Formula & Symmetry & System & Theory & Remark & Result \\
\hline
PbO & Pnma & sheet, 2 layers & rev-vdW-DF2 & doubtful & hole effective mass (harmonic mean over directions) 2.659 m_0 \\
Ti₄CoSn & P4/mcc & - & HSE & - & D(E) averaged from about 0.4 eV below to about 0.4 eV above EF 0.853 states/eV per atom \\
MgBeSn₂As₄ & I4̄ & silver substituting for magnesium, 1 in 4 & GGA-PBEsol & - & substitution energy E_sub 1.54 eV \\
HfTiW₁₄ & Cmmm & neutral tungsten vacancy (site 4 of 6), 32-atom cell, from the pure elements & SevenNet-0 (machine-learned potential) & - & defect formation enthalpy ΔHf 2.85 eV \\
FeZrBr6 & C2/m & In substituting for Fe, 1 in 4 & r²SCAN+rVV10 & - & M_tot per cell 3.047 μB; largest local spin magnetic moment μ_spin 3.573 μB \\
Mg₃Cd₂Zn₃O₈ & P3m1 & neutral zinc vacancy (site 2 of 3), 48-atom cell & GGA-PBEsol & doubtful: the moment doesn't fit the electron count, so bands are partly filled on this k-mesh & M_tot per cell 1.681 μB; largest local spin magnetic moment μ_spin 0.322 μB \\
In₂AlP₃ & C222₁ & neutral indium-on-aluminum antisite defect, 24-atom cell & r²SCAN & - & average nearest-neighbor outward relaxation at the defect site 0.136 angstrom; largest atomic shift in the host crystal 0.143 angstrom \\
BaSr₃Ag₄As₂Sb₂ & Cm & - & r²SCAN & - & D(E) averaged from about 0.4 eV below to about 0.4 eV above EF 0.048 states/eV per atom; energy relative to the composition-weighted average of Ba₂Ag₂AsSb and Sr₂Ag₂AsSb in their P6̄m2 forms 3.798 meV/atom \\
Ag₂HgSiOSe₃ & Cm & - & r²SCAN & - & electron effective mass 0.17 m_0 \\
BaMgPH & P3m1 & - & r²SCAN & - & calculated electronic band gap 2.29 eV \\
θ-TaN & P6̄m2 & palladium substituting for tantalum, 1 in 18 & HSE & doubtful: the cell isn't fully relaxed & D(E) averaged from about 0.4 eV below to about 0.4 eV above EF 0.092 states/eV per atom \\
Rh₄Co & C2/m & - & GGA-PBEsol & - & magnetization M 0.40 μB per atom \\
SnTe₃ & P4/mmm & - & GGA-PBEsol & - & D(E) averaged from about 0.2 eV below to about 0.2 eV above EF 0.482 states/eV per atom \\
NbSe₂IBr & P1̄ & isolated sheet, 2 layers & HSE06+D3(BJ) & - & calculated Eg (direct) 1.954 eV \\
ilmenite-type ZnGeO3 & R-3 & - & GGA-PBEsol & - & K0 186 GPa \\
FrK2CrO4 & I-42m & (100) surface, 15.9 Å film & GGA-PBEsol & - & specific surface energy 0.32 J/m^2 \\
TiFe3C & Pm-3m & Hf substituting for Ti, 1 in 8 & r²SCAN+rVV10 & - & substitution energy E_sub -0.06 eV \\
KAgRuF₆ & P312 & - & LDA & - & calculated max. energy gap near EF 1.873 eV; calculated energy of the lowest unoccupied state relative to the highest occupied state 0.064 eV \\
NiCu₈(001) slab & I4/mmm & 7.1 Å film & MEAM (force field) & - & specific surface energy 1.41 J/m^2 \\
Hf₂ZrTiTe₈ & C2/m & isolated sheet, 2 layers & HSE03 & - & calculated electronic band gap 0.00 eV \\
Y5GaSe4 & I4/m & - & r²SCAN & - & D(E) averaged from about 0.4 eV below to about 0.4 eV above EF 0.321 states/eV per atom \\
MgAgCl₃(110) slab & P2₁/m & 13.1 Å film & r²SCAN & - & electron affinity χ 3.74 eV \\
Nb₃V₃IrAu & R3 & - & r²SCAN+SOC & - & enthalpy of formation -0.29 eV per atom \\
chalcopyrite AgAlS₂ & - & indium substituting for silver, 1 in 8 & r²SCAN & - & substitution energy E_sub 1.14 eV \\